Formula & Space group & System & Functional & Remark & Result \\
\hline
amorphous Ga2O3 & - & O atom (bonded to 3 Ga; 2.50 Å from the defect) at an O vacancy holding one H (charge -1; as H on metal; the missing O was bonded to 4 Ga; nearest metals Ga at 1.2 Å, Ga at 1.5 Å, Ga at 3.2 Å, Ga at 3.4 Å and Ga at 3.4 Å) & DFT-r2SCAN & not checked against measurements; a learned potential made the glass; metals trap two of the electrons, and in HSE06 such forms are almost never as stable as charge +1; without the cell's charged background, about 0.2 eV higher per unit of positive charge; with the core hole its sign may differ & initial-state O 1s core-level binding energy shift relative to the O average in the defect-free film 0.19 eV; initial-state O 1s core-level binding energy shift relative to the same atom in the defect-free structure 0.19 eV \\
monoclinic zirconium(IV) oxide & No. 14 & substitutional rhenium on the zirconium site, net spin moment: 1 μB for charge -2, 0 μB for charge -3 & DFT-HSE06 & one charge is never the lowest (negative U); the spin is unsure; such energies were too low in their lab check & vertical photoionization energy for electron emission from charge state -3 1.47 eV \\
W(CO)6 adsorbed on W(110) & - & - & r2SCAN+rVV10//rev-vdW-DF2 & the same calculation in rev-vdW-DF2 missed its lab check on binding energies & harmonic ΔG_ads at 200 °C, 10 Pa 0.76 eV; harmonic ΔG_ads at 300 °C, 10 Pa 1.02 eV; harmonic ΔG_ads at 400 °C, 10 Pa 1.28 eV \\
a single Mo adatom on Co(0001) with Mg in a quarter of its top layer & - & - & transition-state theory on r2SCAN+rVV10 with RPBE's prefactor & not checked against measurements; the adatom is metastable, as it's lower once it enters or rearranges the surface; the added element's arrangement is assumed & rate constant k_hop(25 °C) per path, easiest direction 4e-05 s⁻¹; rate constant k_hop(100 °C) per path, easiest direction 0.11 s⁻¹; rate constant k_hop(250 °C) per path, easiest direction 930 s⁻¹; rate constant k_hop(400 °C) per path, easiest direction 140000 s⁻¹ \\
α-Al2O3 & R-3c & N on O's site next to a vacancy of Al, charge -1, spin 1/2, about C1 symmetry, nucleus: Al with 5 O at 1.76 to 2.10 Å and 1 N at 2.01 Å, 2.01 Å from the atom with the most spin & DFT-HSE06 & - & ²⁷Al CQ 5.85 MHz; EFG asymmetry parameter η 0.27; site spin magnetisation (Voronoi-cell integration) -0.004 electrons; site-projected net spin of s character (PAW sphere) -0.002 electrons; Np↑ − Np↓ in the atom's PAW sphere -0.004 electrons \\
formation of [Hg(NH3)5]²⁺ from [Hg(NH3)4]²⁺ and NH3 in water & - & - & r2SCAN-D4/SMD//B3LYP-D4 with no outer waters & the same calculation in ωB97M-V/SMD missed its lab check; the method's mean absolute error on like measurements is 8.8 log units & decadic logarithm of the complexation constant at 25 °C -0.9 \\
amorphous SiO2 & - & one Ar atom, at one cell's lowest site, centred 3.05 Å from the nearest atom of the undisturbed glass, closest contact Ar to O 3.10 Å & r2SCAN on r2SCAN+rVV10 geometries & not checked against measurements; a learned potential made the glass & gas insertion energy E_ins (w.r.t. the free gas, negative for binding) -0.01 eV \\
loss of Cl⁻ from PtCl2(CO) on gas-phase electron attachment to leave neutral PtCl(CO) & - & - & B2GP-PLYP-D3(BJ)//ωB97X-D3(BJ) & not checked against measurements & thermodynamic energy threshold E_thr at 0 K -0.97 eV \\
amorphous In-Ga-Zn-O (In:Ga:Zn = 1:3:6) & - & O vacancy holding two H (charge +1; as two H on metals; the missing O was bonded to 4 Zn; nearest metals Zn at 1.8 Å, Zn at 2.1 Å, Zn at 2.5 Å, Zn at 2.8 Å and Ga at 3.4 Å) & HSE06 on r2SCAN geometries & not checked against measurements; a learned potential made the glass; the structure isn't a minimum in HSE06; this form is never the stable one in HSE06 & square root of the second central moment of the full EPR spectrum due to In, Ga and H hyperfine interactions 13.2 mT; standard deviation σ of the entire In, Ga and H hyperfine pattern in ESR after removing the nucleus with the largest contribution 8.6 mT; PR_spin (fraction of cell, ≈150 atoms) 0.042 \\
(10-10)-oriented dipalladium silicide surface & No. 189 & outer planes as cut: Pd/Pd/Si/Pd at depths of 0.0/1.2/1.5/1.9 Å & rev-vdW-DF2 & not checked against measurements & surface energy σ (at mid-range chemical potentials) 1.9 J/m^2; surface energy σ (Si-poor limit) 1.7 J/m^2; surface energy σ (Si-rich limit) 2.1 J/m^2 \\
P21/c monoclinic ZrO2 with 12.5% La and 6.25% Ce cation-site substitution and 3.12% compensating O-site vacancies & - & cell and ions relaxed to zero stress, single Zr26La4Ce2O62 SQS cell & DFT (LDA) & not checked against measurements & short lattice constant of the pseudocubic cell 5.183 Å; length of the middle pseudocubic axis 5.240 Å; longest pseudocubic lattice constant 5.308 Å \\
N solute at the Σ3 (112)[1-10] STGB in fcc Ir & - & Γ = 1/0.72 atoms/nm² & DFT-PBEsol & only its sign in r2SCAN was checked against measurements & ΔW_sep per solute atom (Rice-Wang), as-cleaved solute site, negative for embrittlement -2.01 eV \\
unsupported (111) nanosheet comprising 5 cationic layers of orthorhombic Pca21-Hf0.5Zr0.5O2 & - & c as the polar axis, Hf and Zr alternating plane by plane, 1 O removed from each face of the 45 Å² slab cell with 2 Cl added for each one & r2SCAN on r2SCAN+rVV10 geometries & not checked against measurements; includes the effect of the field from its faces' net charge; it may have no barrier to the lower form; only metastable & slab excess energy over the bulk crystal and isolated HCl and H2O at 0 K, divided by the combined area of both faces 0.802 J/m^2; energy with respect to the bulk monoclinic (P21/c) phase and isolated HCl and H2O molecules at 0 K 281.8 meV per cation; E_sub per substitution of 2 Cl for one O on the pristine slab, using HCl and producing H2O (negative when energetically favoured) -1.733 eV \\
gaseous Al(iPr)Cl & - & name: chloro(isopropyl)aluminium & ωB97X-D3(BJ) & - & zero-point energy EZP 2.580 eV \\
aqueous cleavage of the Ge-O bond of Ge(OH)3-OSiH3 (a cluster model of SiGe's oxide) by acetic acid & - & 3 additional explicit water molecules, 1 M etchant, associative mechanism & ωB97M-V/SMD//B3LYP-D4 & this method missed its lab check & electronic energy of the pre-reaction complex with respect to the separated reactants -47.5 kJ mol⁻¹; relative electronic energy of TS1 (Ge–O formation and H transfer, separated reactants set to zero) -20.5 kJ mol⁻¹; electronic energy of intermediate 1 (adduct) referenced to the infinitely separated reactants -38.1 kJ mol⁻¹; electronic energy of TS2 (H transfer) relative to the separated reactants -5.1 kJ mol⁻¹; electronic energy of the second intermediate (adduct) relative to the isolated reactants -22.3 kJ mol⁻¹; electronic energy of the third transition state (Ge–O bond breaking) with respect to the separated reactants -17.9 kJ mol⁻¹ \\
diffusion of the Ti self-interstitial along the (113) twin boundary in C54 TiSi2 & - & axis convention a < b < c (shortest to longest) & DFT-r2SCAN & not checked against measurements; a path might leave an antisite behind; may depend on the cell's width & migration energy barrier in the [1-10] direction 1.81 eV; migration energy barrier for the in-plane direction perpendicular to [1-10] 2.71 eV; excess migration barrier over bulk for the easiest direction 0.73 eV; migration barrier in the easiest direction minus the bulk's, plus the segregation energy -2.42 eV \\